First-principles data

ordered InAs₀.₈P₀.₂ [C2] was studied in r2SCAN+rVV10, where its enthalpy of formation equals -0.36 eV atom⁻¹.